Computed values

compound	symmetry	case	functional	remark	result
Zn₃S₂Se	P3m1	(11-20) face, 3.9 Å thick layer	LDA	-	EA 3.60 eV
ordered Ga₀.₅Al₀.₅N	R3m	(11-20) face, 9.4 Å thick layer	LDA	doubtful: it includes the strain energy of another functional's geometry	surface formation energy 2.33 J m-2